| Crystal | Case | Theory | Remark | Result |
|---|---|---|---|---|
| a-HfO2/a-InGa3Zn2O8 interface with a nearby oxygen vacancy | z = 5.0 Å into a-InGa3Zn2O8 (z = 0 at interface 1), bonding neighbors: 2 Ga, 1 Zn | HSE06 | one site in one model; shallow levels aren't counted; includes a wider rearrangement of the stack; a lower structure may be missing | only stable charge state within the gap of amorphous InGa3Zn2O8 2 e |
| cobalt-doped ZrO2 in the polar Pca2_1 phase, Co on 6.25% of cation sites with compensating V_O on 3.12% of O sites | fully relaxed, one Zr30Co2O62 SQS, uniform switching through the tetragonal P4_2/nmc structure | r²SCAN | not checked against measurements | energy of the switched state referenced to the as-built state, dopants staying on the same sites 15.4 meV per formula unit; Psp (half the switching charge along c) 43.0 μC/cm² |
| the reaction Ir(cod)(Cp)* → Ir(cyclo[CCHCHCHCH])(cod)* + H* on Ir(211) | cod: 1,5-cyclooctadiene | r²SCAN+rVV10//rev-vdW-DF2 | this method puts whole depositions too far uphill | reaction energy for separately adsorbed reactants and products -3.64 eV |
| BOC(CF3)(CHC(CF3)(O))(ads) on Rh(211) | - | rev-vdW-DF2 | - | q_ads (Bader) -0.65 e; work-function difference between the surface with and without the adsorbate, one adsorbate per 1.78 nm² 0.36 eV; maximum harmonic vibrational wavenumber of the adsorbate 3025 cm-1 |
| self-trapped holes (a peroxide at charge +2) in amorphous InGaZnO4 of low density (5.24 g/cm³) | on atoms within a few Å of an O site at the top of the valence band, originally bonded to Ga at 1.81 Å, Zn at 1.93 Å, Zn at 1.95 Å | HSE06 (relaxed in HSE06) | a learned potential made the glass; not checked against measurements, and a related check on crystals missed; one site in one model | effective correlation energy U -0.48 eV |
| bare Co(0001) | O atom (bonded to H and C, and to Co of the surface) of intact adsorbed MeOH, coverage 1.19 per nm² | r²SCAN ΔSCF on r²SCAN+rVV10 geometries | - | BE(O 1s) relative to the Fermi edge with single-line experimental calibration 533.13 eV |
| the gas-phase reaction SiH3(NSi2H6) + HF → SiH3F + disilazane | NSi2H6: disilylamido | r²SCAN-D4//PBE0-D3(BJ) | not checked against measurements | ΔrH(298 K) -68.0 kJ/mol |
| (100)-oriented Si0.5Ge0.5 in the 2×1 dimer reconstruction with one chemisorbed H at every dimer atom | O atom (in C5H11O2; bonded to H and C) of reacted tBuCOOH (turned into C5H11O2 (with H from the slab, on Si)), adsorbate coverage of 0.82 per nm² | PBEsol ΔSCF on r²SCAN+rVV10 geometries | one random arrangement of the alloy; other products may be lower | O 1s binding energy (referenced to the vacuum level of the adsorbate-free surface, calibrated to one measured line) 537.41 eV |